First-principles data

According to r2SCAN, Ba$_{2}$PtSi$_{3}$ in Fmmm has a stiffness coefficient c$_{11}$ of 145 GPa, a stiffness coefficient c$_{12}$ of 29.8 GPa, a stiffness coefficient c$_{13}$ of 47.3 GPa, a stiffness coefficient c$_{22}$ of 107 GPa, a stiffness coefficient c$_{23}$ of 28.0 GPa and a stiffness coefficient c$_{33}$ of 145 GPa.
At the r2SCAN level, Ta$_{4}$VMo$_{3}$ in Pmmm shows a stiffness coefficient c$_{44}$ of 104 GPa, a stiffness coefficient c$_{55}$ of 57.7 GPa and a stiffness coefficient c$_{66}$ of 64.8 GPa.
According to r2SCAN+U, WSb$_{3}$(PO$_{4}$)$_{6}$ in R3 has a stiffness coefficient c$_{15}$ of 7.7 GPa.
According to r2SCAN, Co2Pt in Cmcm has a stiffness coefficient c$_{11}$ of 317 GPa, a stiffness coefficient c$_{12}$ of 198 GPa, a stiffness coefficient c$_{13}$ of 179 GPa, a stiffness coefficient c$_{22}$ of 340 GPa, a stiffness coefficient c$_{23}$ of 141 GPa and a stiffness coefficient c$_{33}$ of 390 GPa.
According to r2SCAN+rVV10, ZnInAlTe$_{4}$ in I$\bar{4}$ has a stiffness coefficient c$_{16}$ of 0.8 GPa.
According to r2SCAN, LaFe$_{2}$Ga$_{8}$ in Pbam has a stiffness coefficient c$_{11}$ of 176 GPa, a stiffness coefficient c$_{12}$ of 51.7 GPa, a stiffness coefficient c$_{13}$ of 38.9 GPa, a stiffness coefficient c$_{22}$ of 162 GPa, a stiffness coefficient c$_{23}$ of 54.5 GPa and a stiffness coefficient c$_{33}$ of 167 GPa.
At the r2SCAN+rVV10 level, RbCrSnSe4 in Pm shows a stiffness coefficient c$_{11}$ of 88.2 GPa, a stiffness coefficient c$_{12}$ of 25.0 GPa, a stiffness coefficient c$_{13}$ of 11.3 GPa, a stiffness coefficient c$_{22}$ of 88.8 GPa, a stiffness coefficient c$_{23}$ of 12.2 GPa and a stiffness coefficient c$_{33}$ of 43.2 GPa.
According to r2SCAN, V6CrSi in Pm-3 has a stiffness coefficient c$_{11}$ of 341 GPa, a stiffness coefficient c$_{12}$ of 109 GPa and a stiffness coefficient c$_{44}$ of 95.4 GPa.
According to r2SCAN+U, Na$_{7}$Fe$_{3}$O$_{8}$ in P$\bar{1}$ has a stiffness coefficient c$_{24}$ of -13.3 GPa, a stiffness coefficient c$_{25}$ of -1.1 GPa, a stiffness coefficient c$_{26}$ of -8.9 GPa, a stiffness coefficient c$_{34}$ of 0.9 GPa, a stiffness coefficient c$_{35}$ of -6.1 GPa and a stiffness coefficient c$_{36}$ of 1.1 GPa.
At the r2SCAN+rVV10 level, GaAlSb2 in I-42d shows a stiffness coefficient c$_{11}$ of 88.3 GPa, a stiffness coefficient c$_{12}$ of 40.8 GPa, a stiffness coefficient c$_{13}$ of 41.4 GPa, a stiffness coefficient c$_{33}$ of 87.2 GPa, a stiffness coefficient c$_{44}$ of 42.8 GPa and a stiffness coefficient c$_{66}$ of 42.4 GPa.
According to r2SCAN, Y$_{2}$Ga$_{9}$Sn in P4/mmm (remark: elastically unstable) has a stiffness coefficient c$_{11}$ of 95.2 GPa, a stiffness coefficient c$_{12}$ of 49.0 GPa, a stiffness coefficient c$_{13}$ of 49.8 GPa, a stiffness coefficient c$_{33}$ of 99.2 GPa, a stiffness coefficient c$_{44}$ of -23.8 GPa and a stiffness coefficient c$_{66}$ of 33.9 GPa.
At the r2SCAN level, Zr4PdPt3 in Pm shows a stiffness coefficient c$_{11}$ of 229 GPa, a stiffness coefficient c$_{12}$ of 160 GPa, a stiffness coefficient c$_{13}$ of 141 GPa, a stiffness coefficient c$_{22}$ of 242 GPa, a stiffness coefficient c$_{23}$ of 142 GPa and a stiffness coefficient c$_{33}$ of 187 GPa.
At the r2SCAN level, Y2AlGe6 in C2/m shows a stiffness coefficient c$_{11}$ of 115 GPa, a stiffness coefficient c$_{12}$ of 80.0 GPa, a stiffness coefficient c$_{13}$ of 47.0 GPa, a stiffness coefficient c$_{22}$ of 128 GPa, a stiffness coefficient c$_{23}$ of 39.9 GPa and a stiffness coefficient c$_{33}$ of 160 GPa.
According to r2SCAN, Y$_{2}$HfO$_{5}$ in Cmcm has a stiffness coefficient c$_{11}$ of 237 GPa, a stiffness coefficient c$_{12}$ of 122 GPa, a stiffness coefficient c$_{13}$ of 91.2 GPa, a stiffness coefficient c$_{22}$ of 269 GPa, a stiffness coefficient c$_{23}$ of 92.5 GPa and a stiffness coefficient c$_{33}$ of 265 GPa.
At the r2SCAN level, Y$_{4}$IrSe$_{3}$ in Cmmm shows a stiffness coefficient c$_{11}$ of 112 GPa, a stiffness coefficient c$_{12}$ of 33.9 GPa, a stiffness coefficient c$_{13}$ of 65.6 GPa, a stiffness coefficient c$_{22}$ of 142 GPa, a stiffness coefficient c$_{23}$ of 31.3 GPa and a stiffness coefficient c$_{33}$ of 128 GPa.
At the r2SCAN level, SrNiSn in C2/m shows a stiffness coefficient c$_{44}$ of 26.4 GPa, a stiffness coefficient c$_{55}$ of 15.3 GPa, a stiffness coefficient c$_{66}$ of 30.8 GPa, a stiffness coefficient c$_{15}$ of 10.5 GPa, a stiffness coefficient c$_{25}$ of 10.9 GPa and a stiffness coefficient c$_{35}$ of -4.2 GPa.
According to r2SCAN, NASICON-type PbTi$_{4}$(PO$_{4}$)$_{6}$ has a stiffness coefficient c$_{15}$ of -1.4 GPa.
According to r2SCAN, CrIr$_{4}$CuGa$_{2}$ in P4/mmm has a stiffness coefficient c$_{11}$ of 424 GPa, a stiffness coefficient c$_{12}$ of 129 GPa, a stiffness coefficient c$_{13}$ of 214 GPa, a stiffness coefficient c$_{33}$ of 335 GPa, a stiffness coefficient c$_{44}$ of 147 GPa and a stiffness coefficient c$_{66}$ of 64.9 GPa.
At the r2SCAN level, CoRh2Se4 in C2/m shows a stiffness coefficient c$_{46}$ of 4.4 GPa.
According to r2SCAN+rVV10, C$_{10}$H$_{4}$N$_{2}$S$_{6}$ in P$\bar{1}$ has a stiffness coefficient c$_{44}$ of 9.9 GPa, a stiffness coefficient c$_{55}$ of 15.0 GPa, a stiffness coefficient c$_{66}$ of 4.4 GPa, a stiffness coefficient c$_{14}$ of -0.5 GPa, a stiffness coefficient c$_{15}$ of 2.1 GPa and a stiffness coefficient c$_{16}$ of -1.5 GPa.
According to r2SCAN, Sr$_{2}$CaAg in Pnma has a stiffness coefficient c$_{11}$ of 33.4 GPa, a stiffness coefficient c$_{12}$ of 14.3 GPa, a stiffness coefficient c$_{13}$ of 15.3 GPa, a stiffness coefficient c$_{22}$ of 26.7 GPa, a stiffness coefficient c$_{23}$ of 11.4 GPa and a stiffness coefficient c$_{33}$ of 33.1 GPa.
According to r2SCAN, Sc$_{5}$SeS$_{5}$ in C2/m has a stiffness coefficient c$_{46}$ of -1.8 GPa.
According to r2SCAN, Mg2RhPt in Fm-3m has a stiffness coefficient c$_{11}$ of 200 GPa, a stiffness coefficient c$_{12}$ of 102 GPa and a stiffness coefficient c$_{44}$ of 86.8 GPa.
According to r2SCAN, BaZr4(AsO4)6 in R-3 has a stiffness coefficient c$_{15}$ of -2.5 GPa.
At the r2SCAN level, alpha-quartz-type AlPO$_{4}$ shows a stiffness coefficient c$_{11}$ of 68.2 GPa, a stiffness coefficient c$_{12}$ of 10.7 GPa, a stiffness coefficient c$_{13}$ of 13.3 GPa, a stiffness coefficient c$_{33}$ of 89.4 GPa, a stiffness coefficient c$_{44}$ of 44.0 GPa and a stiffness coefficient c$_{14}$ of 13.1 GPa. Experiment gives it a C11 of 67 GPa (berlinite, single crystal, approximately constant field), a C12 of 7.2 GPa (berlinite, 298 K, constant electric field), a C13 of 9.6 GPa (berlinite, 298 K, constant electric field), a C33 of 85.8 GPa (berlinite, single crystal) and a C44 of 43.2 GPa (berlinite, single crystal).
According to r2SCAN, NiAs-type CrSb in P63/mmc has a stiffness coefficient c$_{11}$ of 136 GPa, a stiffness coefficient c$_{12}$ of 57.8 GPa, a stiffness coefficient c$_{13}$ of 48.8 GPa, a stiffness coefficient c$_{33}$ of 112 GPa and a stiffness coefficient c$_{44}$ of 70.8 GPa.
At the r2SCAN level, Ti2Rh2BiSb in Pm shows a stiffness coefficient c$_{11}$ of 218 GPa, a stiffness coefficient c$_{12}$ of 109 GPa, a stiffness coefficient c$_{13}$ of 109 GPa, a stiffness coefficient c$_{22}$ of 218 GPa, a stiffness coefficient c$_{23}$ of 110 GPa and a stiffness coefficient c$_{33}$ of 216 GPa.
According to r2SCAN+rVV10, AuSe$_{2}$O$_{5}$ in C2/c has a stiffness coefficient c$_{44}$ of 17.7 GPa, a stiffness coefficient c$_{55}$ of 14.4 GPa, a stiffness coefficient c$_{66}$ of 19.8 GPa, a stiffness coefficient c$_{15}$ of 5.3 GPa, a stiffness coefficient c$_{25}$ of -7.4 GPa and a stiffness coefficient c$_{35}$ of 0.5 GPa.
At the r2SCAN level, BaIrCuGa$_{2}$ in P4/mmm shows a stiffness coefficient c$_{11}$ of 260 GPa, a stiffness coefficient c$_{12}$ of 8.1 GPa, a stiffness coefficient c$_{13}$ of 16.7 GPa, a stiffness coefficient c$_{33}$ of 163 GPa, a stiffness coefficient c$_{44}$ of 13.4 GPa and a stiffness coefficient c$_{66}$ of 7.6 GPa.
At the r2SCAN level, Y$_{3}$ScMg$_{6}$ in P2$_{1}$/m shows a stiffness coefficient c$_{11}$ of 95.4 GPa, a stiffness coefficient c$_{12}$ of 24.6 GPa, a stiffness coefficient c$_{13}$ of 14.3 GPa, a stiffness coefficient c$_{22}$ of 92.9 GPa, a stiffness coefficient c$_{23}$ of 13.4 GPa and a stiffness coefficient c$_{33}$ of 103 GPa.
According to r2SCAN, ScRu$_{5}$Al$_{4}$ in P4/mmm has a stiffness coefficient c$_{11}$ of 312 GPa, a stiffness coefficient c$_{12}$ of 142 GPa, a stiffness coefficient c$_{13}$ of 148 GPa, a stiffness coefficient c$_{33}$ of 311 GPa, a stiffness coefficient c$_{44}$ of 88.3 GPa and a stiffness coefficient c$_{66}$ of 109 GPa.
At the r2SCAN level, Fe$_{2}$Ni$_{3}$ in C2/m shows a stiffness coefficient c$_{46}$ of 3.4 GPa.